Q: What does r2SCAN+rVV10 give for tetragonal (P42/nmc) HfO2 with Y on 12.5% of the cation sites and Nb on 12.5% of the cation sites (stress-free, one quasi-random Hf24Y4Nb4O64 cell)?
A: The unit-cell volume per cation site is 33.51 Å^3.

Task: estimate the r2SCAN+rVV10 result for erbium-doped Hf₀.₅Zr₀.₅O₂ in the polar Pca2_1 phase, Er on 6.25% of cation sites with compensating V_O on 1.56% of O sites (fully relaxed, one Hf₁₅Zr₁₅Er₂O₆₃ SQS, uniform switching through the tetragonal P4_2/nmc structure) (remark: 4f levels left out).
Answer: saddle-point volume per cation site 33.79 Å^3 and calculated VBM–CBM gap (at the transition state) 4.20 eV

Task: estimate the r2SCAN+rVV10 result for antipolar orthorhombic (Pbca) ZrO2 with Ge on 6.25% of the cation sites (clamped to the polar phase's (001) plane at +1% biaxial strain, in its own lowest orientation, one quasi-random Zr30Ge2O64 cell).
Answer: unit-cell volume per cation site 33.81 Å^3 and mean of the two in-plane normal stresses (positive in tension) 5.7 GPa

Q: What does r2SCAN+rVV10 give for monoclinic (P21/c) HfO2 (clamped to the polar phase's (111) plane at 0% biaxial strain, in its own lowest orientation) (remark: the monoclinic phase is strongly distorted)?
A: The unit-cell volume per cation site is 34.93 Å^3 and the mean of the two in-plane normal stresses (positive in tension) is 2.8 GPa.

Task: estimate the r2SCAN+rVV10 result for polar orthorhombic (Pca21) Hf0.75Zr0.25O2 with Ba on 3.12% of the cation sites and compensating vacancies on 1.56% of the O sites (stress-free, one quasi-random Hf23Zr8BaO63 cell).
Answer: unit-cell volume per cation site 33.62 Å^3 and mean anion polar displacement (fluorite reference) 0.291 angstrom

Task: estimate the r2SCAN+rVV10 result for cadmium-doped Hf₀.₅Zr₀.₅O₂ in the polar Pca2_1 phase, Cd on 6.25% of cation sites with compensating V_O on 3.12% of O sites (fully relaxed, one Hf₁₅Zr₁₅Cd₂O₆₂ SQS, uniform switching through the tetragonal P4_2/nmc structure).
Answer: saddle-point volume per cation site 33.75 Å^3 and calculated VBM–CBM gap (at the transition state) 3.86 eV

Q: What does r2SCAN+rVV10 give for La/Mo co-substituted Pca2₁ ZrO₂ (La on 6.25% of cation sites, Mo on 3.12% of cation sites) (0 GPa, Zr₂₉La₂MoO₆₄ quasirandom supercell, single configuration)?
A: The unit-cell volume per cation site is 34.65 Å^3 and the mean anion polar displacement (fluorite reference) is 0.274 angstrom.

Q: What does r2SCAN+rVV10 give for yttrium-doped zinc blende Ga₀.₇₅Sc₀.₂₅N, 16.7 at.% on the cation sublattice (0 GPa, Ga₂₈Sc₁₂Y₈N₄₈ quasirandom supercell, single configuration)?
A: The unit-cell volume per cation site is 26.07 Å^3.

Task: estimate the r2SCAN+rVV10 result for ZrO₂ with the tetragonal P42/nmc structure (lattice-matched to the polar phase's (101) plane under -2% biaxial strain, in its own preferred orientation by energy).
Answer: unit-cell volume per cation site 32.99 Å^3 and mean of the two in-plane normal stresses (positive in tension) -7.1 GPa

Q: What does r2SCAN+rVV10 give for Ca/Ta co-doped rocksalt GaN with 16.7% Ca and 8.33% Ta on the cation sites (0 GPa, Ga₃₆Ca₈Ta₄N₄₈ quasirandom supercell, single configuration)?
A: The unit-cell volume per cation site is 21.81 Å^3.

Q: What does r2SCAN+rVV10 give for La-doped layered hexagonal GaN (16.7% of cation sites, layers held flat) (film constrained in plane to the (0001) net of the wurtzite phase, equibiaxial strain 0%, alloy modeled by one Ga₄₀La₈N₄₈ SQS)?
A: The unit-cell volume per cation site is 26.06 Å^3, the c/a ratio is 1.655 and the mean of the two in-plane normal stresses (positive in tension) is -7.2 GPa.

Task: estimate the r2SCAN+rVV10 result for polar orthorhombic (Pca21) ZrO2 with Ti on 12.5% of the cation sites (stress-free, one quasi-random Zr28Ti4O64 cell, uniform polarization reversal with oxygen crossing the cation planes, through Pbcm).
Answer: saddle-point volume per cation site 32.50 Å^3 and calculated VBM–CBM gap (at the transition state) 3.44 eV

Task: estimate the r2SCAN+rVV10 result for aluminum-doped HfO₂ in the polar Pca2_1 phase, Al on 6.25% of cation sites with compensating V_O on 1.56% of O sites ((111) epitaxial film, biaxial strain of +1%, alloy modelled by one Hf₃₀Al₂O₆₃ SQS, spatially uniform switching by oxygen transit through the metal planes, via Pbcm).
Answer: saddle-point volume per cation site 32.61 Å^3 and calculated VBM–CBM gap (at the transition state) 4.03 eV

Task: estimate the r2SCAN+rVV10 result for wz-GaN with a cation-site La concentration of 8.33% (0 GPa, one Ga₄₄La₄N₄₈ quasirandom supercell, spatially uniform +P to −P switching through P6_3/mmc).
Answer: saddle-point volume per cation site 23.79 Å^3, c/a ratio at the saddle point 1.427 and calculated VBM–CBM gap (at the transition state) 1.67 eV

Q: What does r2SCAN+rVV10 give for B-doped layered hexagonal AlN (4.17% of cation sites, layers held flat) (film constrained in plane to the (0001) net of the wurtzite phase, equibiaxial strain -2%, alloy modeled by one Al₄₆B₂N₄₈ SQS)?
A: The unit-cell volume per cation site is 18.35 Å^3, the c/a ratio is 1.537 and the mean of the two in-plane normal stresses (positive in tension) is -45.8 GPa.

Q: What does r2SCAN+rVV10 give for P42/nmc Hf₀.₅Zr₀.₅O₂ containing 6.25 cation% La, 6.25 cation% Y and compensating vacancies on 3.12% of O sites (0 GPa, Hf₁₄Zr₁₄La₂Y₂O₆₂ quasirandom supercell, single configuration)?
A: The unit-cell volume per cation site is 34.00 Å^3.